DFT results

[r2SCAN+rVV10] ZrPt3Al2 in P63/mmc, #194, Ni(Al) defect, 1 in every 12 substituted: DOS within ~0.4 eV of EF = 0.375 states/eV per atom
[r2SCAN] M-type GdTaO4 in C2/c, (110) surface, 14.4 Å film: ionisation energy = 5.41 eV
[r2SCAN+rVV10] Cr3Mn3O8 in C2/m, #12, neutral V(Mn) defect (4-fold site), 28-atom host supercell, chemical potentials taken from the elemental phases (remark: not the ground state; doubtful: it includes the strain energy of another functional's geometry): E_f = 3.20 eV
[r2SCAN] Ti5WZn2 in I4/mmm, #139, (100) slab, film thickness 11.3 Å: surface energy = 2.09 J m⁻²
[r2SCAN] TlMnVCl6 in P312, #149, (11-20) slab, film thickness 12.6 Å (remark: doubtful: the reference from which the result counts may be unsound): surface energy = 0.11 J m⁻²
[PET-OMAD-S+D3(BJ) (machine-learned potential)] H3CdSI3 in P1, #1, two-dimensional (2D) nanosheet, 1L: ΔHf = -0.41 eV/atom
[r2SCAN] Ta2CN in P-6m2, #187, neutral V(Ta) defect, 36 atoms per supercell: DOS within ~0.4 eV of EF = 0.474 states/eV per atom
[r2SCAN] double perovskite Ba2MgUO6, N(O) defect, 1 in every 18 substituted: total spin moment ms of the cell = 1 μB, maximum site-projected spin moment = 0.378 μB
[r2SCAN] Au2Cu3In in P-62m, #189, (10-10) slab, film thickness 12.7 Å (remark: doubtful: the cells may differ in a second way, such as a distortion that only some of them made, so their differences needn't come from the stated change): surface energy = 1.00 J m⁻²
[LDA] Cs2PbBr4 in C2/m, (100) surface, 18.7 Å film: computed min. direct gap = 2.808 eV
[r2SCAN] Pb7S3Se4 in C2/m, #12, neutral Se(S) defect (site 2 of 2), 28 atoms per supercell: average outward relaxation of the first-neighbor shell around the defect = 0.055 Å, largest host-atom relaxation distance = 0.064 Å
[HSE06] MgCd2Hg2Te5 in Imm2, #44, (010) slab, film thickness 6.9 Å: surface energy = 0.23 J m⁻²
[r2SCAN] LaYAl2 in P4/mmm, #123, In(Al) defect, 1 in every 16 substituted: DOS within ~0.4 eV of EF = 0.464 states/eV per atom
[r2SCAN] Ti3ZnN in P63/mmc, neutral N-on-Zn antisite, 30-atom cell: average outward relaxation of the first-neighbor shell around the defect = 0.012 Å, largest host-atom relaxation distance = 0.105 Å
[HISS+SOC] Ba2AuP in R3m, #160: computed bandgap energy = 1.35 eV
[r2SCAN] CdSnSb2, slab model of the (110) surface, ≈14 Å thick, Sb → P substitution at the outermost Sb sites: electron affinity = 4.42 eV